{"formula": "C2GeTa", "sg": "No. 186", "xc": "PET-MAD-S 1.6 (machine-learned potential)", "bulk modulus [GPa]": 173}
{"formula": "AlAsInSb", "sg": "No. 25", "xc": "PBEsol", "bulk modulus [GPa]": 54}